* orthorhombic gallium aluminum telluride (Ga2AlTe4) [Fmm2]: PBEsol electronic density of states near the Fermi level (within about 0.4 eV) 0.230 states/eV per atom
* monoclinic gallium aluminum antimonide (GaAlSb2) [Cm]: PBEsol electronic density of states near the Fermi level (within about 0.2 eV) 0.389 states/eV per atom, ⟨v_F⟩ 10.06 10⁵ m/s
* hexagonal Ba-Au compound BaAu2 [P6/mmm]: HSE06 electronic density of states near the Fermi level (within about 0.2 eV) 0.277 states/eV per atom, modulus of rigidity (Hill average) 17.77 GPa, E_Hill 47.16 GPa, elastic stiffness constant C11 86.36 GPa, elastic stiffness constant C12 56.09 GPa, elastic stiffness constant C13 28.00 GPa
* chalcopyrite zinc tin diarsenide [I-42d], (001) biaxial strain, ε_∥ = +1.5%, ε_⊥ = 0: HSEsol theoretical E_g 0.39 eV [lab value: unstrained ZnSnAs2 (chalcopyrite, I-42d): band gap 0.73 eV (at Γ)]
* cubic Ta-Ni compound TaNi3 [Pm-3m], same cell size and shape as TaRh3: WC theoretical E_g 0.00 eV
* InAlPAs [P3m1], +3% uniaxial strain along [1-100]: GFN1-xTB (tight binding) volume 23.8 Å³/atom
* orthorhombic Mn2ClI5 [Amm2]: rev-vdW-DF2 formation energy per atom -0.68 eV/atom
* cubic Cs-Hg compound CsHg [Pm-3m]: vdW-DF3-opt2 electronic density of states near the Fermi level (within about 0.2 eV) 1.173 states/eV per atom, ⟨v_F⟩ 4.708 10⁵ m/s
* cubic rubidium tantalum telluride (Rb3TaTe4) [I-43m]: DSH theoretical smallest valence-to-conduction band gap at the same k-point 2.744 eV
* monoclinic aluminum tungsten oxide (Al2W2O7) [C2/m], under 5 GPa pressure: r2SCAN longest Al–X distance (X = first-shell neighbor) 1.833 Å, ΔV/V_0 -3.091 %
* tetragonal gadolinium zirconium antimonide (GdZrSb) [I4/mmm]: PBEsol+SOC electronic density of states near the Fermi level (within about 0.2 eV) 1.156 states/eV per atom, maximum local spin moment 6.872 Bohr magnetons, highest atom-resolved orbital moment m_L in absolute value 0.066 Bohr magnetons
* rhombohedral Rb3SbF6 [R3], biaxial ε_∥ = -1%, (0001) plane: PBEsol strain energy 0.932 meV atom⁻¹, average of the two in-plane principal stresses (tension taken as positive) -0.565 GPa
* rhombohedral COSe [R3m], same cell size and shape as COS: HSE06+D3 elastic stiffness constant C33 44.03 GPa, elastic stiffness constant C44 2.32 GPa, Hill-averaged Poisson ratio 0.289
* tetragonal Sr2Ca2AsBiO [I4mm], biaxial ε_∥ = +3%, (110) plane: GLLB-SC theoretical E_g 2.33 eV
* monoclinic Ti-W compound Ti2W5 [C2/m], -1.6% strain applied along the [010] axis: PET-OMat-S (machine-learned potential) strain energy 3.168 meV atom⁻¹, uniaxial tensile stress (negative in compression) -3.955 GPa
* trigonal lithium manganese oxide (Li14Mn2O9) [P-3], biaxial ε_∥ = +1%, (0001) plane: PBEsol volume 9.3 Å³/atom
* rhombohedral ZnAl4As4Se [R3m]: PBEsol effective mass of electrons 0.34 m_0
* cubic Ba2MgSO6 [Fm-3m]: PBEsol theoretical E_g 1.51 eV
* rhombohedral TlAgMnSnCl6 [R3]: WC magnetic moment per atom 0.50 μB per atom
* monoclinic Au-Cu-Al compound Au6CuAl2 [C2/m], biaxial ε_∥ = +3.6%, (001) plane: PBEsol volume 16.4 Å³/atom
* Ti2C [P-3m1]: GFN1-xTB (tight binding) elastic stiffness constant C44 89.60 GPa, Hill-averaged Poisson ratio 0.300
* trigonal Hf2SnS4Se2 [P3m1], under 2 GPa pressure: HSE06+D3 unit-cell edge length a 3.641 Å, cell length c 17.52 Å, mass density 6.288 g cm⁻³, nearest-neighbor distance averaged over all atoms 2.560 Å, min. S–1NN distance 2.520 Å, longest S–X distance (X = first-shell neighbor) 2.554 Å
* Cs2CrF4 [I4/mmm]: MACE-MPA-0 (machine-learned potential) (remark: not the ground state) highest Γ-point phonon frequency of the simulation cell 468.9 1/cm
* SnHgZn2S4 [I-42m]: HSE06 theoretical smallest valence-to-conduction band gap at the same k-point 2.230 eV, directionally averaged hole effective mass (harmonic mean) 1.327 m_0